Simulation summary

Q: What does MGGAC give for Fe2CuCo2NiGa2 in P-4m2?
A: The DOS near E_F (about ±0.4 eV) is 0.435 states/eV per atom, the spin polarization near the Fermi level is -22.32 % and the maximum site-projected spin moment is 2.958 Bohr magnetons.

Q: What does r2SCAN give for Sc2ZrO in P63/mmc?
A: The E_form is -1.61 eV/atom.

Task: estimate the RPA@PBEsol result for D022 VPd3 in I4/mmm (remark: doubtful: it includes the strain energy of another functional's geometry).
Answer: E_form -0.31 eV/atom

Task: estimate the MACE-MPA-0 (machine-learned potential) result for CeAuSi in P63mc.
Answer: elastic stiffness coefficient c44 40.39 GPa, highest Gamma-point phonon wavenumber of the calculated cell 276.2 cm-1, VRH Poisson's ratio 0.264, polycrystalline longitudinal sound velocity 3.731 km s⁻¹, polycrystalline transverse sound velocity 2.113 km s⁻¹ and elastic Debye temperature θ_D 249.8 K

Q: What does LDA give for Al3BiTe2 in I4/mmm?
A: The DOS near E_F (about ±0.4 eV) is 0.339 states/eV per atom.

Task: estimate the PBEsol result for TaNbCo in P4/nbm (superlattice with 2/2 periodicity).
Answer: DOS near E_F (about ±0.4 eV) 0.959 states/eV per atom, polycrystalline shear modulus in the Voigt-Reuss-Hill approximation 77.73 GPa, aggregate Young's modulus Y (VRH) 209.3 GPa, VRH Poisson's ratio 0.346, polycrystalline longitudinal sound velocity 5.203 km s⁻¹ and polycrystalline transverse sound velocity 2.522 km s⁻¹

Task: estimate the LDA result for TlSb2 in P6/mmm.
Answer: DOS near E_F (about ±0.4 eV) 0.491 states/eV per atom

Task: estimate the HSE06 result for Hg4SrBi2 in R-3m (remark: doubtful: it includes the strain energy of another functional's geometry).
Answer: E_form -0.26 eV/atom

Q: What does LDA give for TaNbMo6 in P4/mmm (2 + 2 superlattice)?
A: The DOS near E_F (about ±0.4 eV) is 0.542 states/eV per atom.

Task: estimate the HSE06 result for HfBiSb in P4/nmm (superlattice with 1/1 periodicity) (remark: doubtful).
Answer: elastic stiffness coefficient c12 92.00 GPa

Q: What does HSE06 give for TaTiRu2 in Pmma (superlattice with 1/1 periodicity)?
A: The DOS near E_F (about ±0.4 eV) is 0.437 states/eV per atom.

Q: What does r2SCAN give for V2IrRh in Cmmm (superlattice with 2/2 periodicity)?
A: The density ρ is 12.23 g/cm3, the average nearest-neighbor distance ⟨d_NN⟩ is 2.478 Å, the lattice parameter a is 5.737 Å, the cell length b is 6.708 Å, the c is 11.21 Å and the Ir–neighbour distance averaged over the 13 closest atoms is 2.726 Å.

Task: estimate the PBEsol result for Sr2Pt6BC in P4mm (superlattice with 2/2 periodicity).
Answer: atomic volume 16.0 Å3/atom

Task: estimate the r2SCAN result for Ti3Pd in Pm-3n.
Answer: density ρ 6.470 g/cm3, average nearest-neighbor distance ⟨d_NN⟩ 2.596 Å, lattice parameter a 5.044 Å and Pd–neighbour distance averaged over the 12 closest atoms 2.820 Å
Measurements on Ti3Pd (Pm-3n) find a = 5.055 Å (A15).

Q: What does SOGGA give for VMoB3 in C2/m (superlattice with 2/2 periodicity)?
A: The calculated energy band gap is 0.00 eV.

Q: What does LDA give for Ba3Sr3Sn2O2 in R-3m (2 + 2 superlattice)?
A: The E_form is -1.80 eV/atom.